Computed values

Calculations on HfO2 [Pca21] with WC yield a total energy with respect to the P21/c structure of 14.85 meV atom⁻¹.
Calculations on β-NaFeO2-type ZnGeN2 with GGA-PBEsol yield a total energy with respect to the P21/c structure of -79.82 meV atom⁻¹.
Calculations on NaSb [P63/mmc] (NiAs-type before relaxation) with PET-OMat-S (machine-learned potential) yield a total energy with respect to the P21/c structure of 468.4 meV atom⁻¹.
Calculations on Sr2CaWO6 [Pmmn] with GGA-PBEsol yield a total energy with respect to the P21/c structure of 69.13 meV atom⁻¹.
With GGA-PBE, we obtain for ferroelectric orthorhombic ZrO2 (remark: doubtful: it includes the strain energy of another functional's geometry) a total energy with respect to the P21/c structure of 23.64 meV atom⁻¹.
With WC, we obtain for HfZrO4 [I41/a] (remark: doubtful: it includes the strain energy of another functional's geometry) a total energy with respect to the P21/c structure of -47.11 meV atom⁻¹.
Calculations on Pb2SnTiO6 [R3m] with r²SCAN (remark: doubtful: it includes the strain energy of another functional's geometry) yield a total energy with respect to the P21/c structure of -5.93 meV atom⁻¹.
With GFN1-xTB (tight binding), we obtain for CuCl2 [P4/mmm] (remark: doubtful: the reference from which the result counts may be unsound) a total energy with respect to the P21/c structure of 206.0 meV atom⁻¹.
With LAK, we obtain for HfVO4 [Pmn21] (remark: doubtful: it includes the strain energy of another functional's geometry) a total energy with respect to the P21/c structure of -6.81 meV atom⁻¹.
Calculations on ZrSe2 [I41/amd] with MACE-MPA-0 (machine-learned potential) (remark: doubtful: it includes the strain energy of another functional's geometry) yield a total energy with respect to the P21/c structure of 20.06 meV atom⁻¹.
With LDA (VWN), we obtain for ZrS2 [P-3m1] (remark: doubtful: it includes the strain energy of another functional's geometry) a total energy with respect to the P21/c structure of 9.03 meV atom⁻¹.
With PET-OMat-S (machine-learned potential), we obtain for tetragonal WO3 [P4/ncc] (remark: doubtful) a total energy with respect to the P21/c structure of -0.50 meV atom⁻¹.